First-principles data

Q: What does PBEsol give for Si: silicon with 1 P added and 3 Si removed, in charge state −1, structure fa15a6?
A: The energy from the start is 0.48 eV.

Task: estimate the PBEsol result for MgO: MgO with 2 B and 1 N added, and 1 Mg and 1 O removed, in charge state +1, structure a2d6cc.
Answer: energy from the start -5.48 eV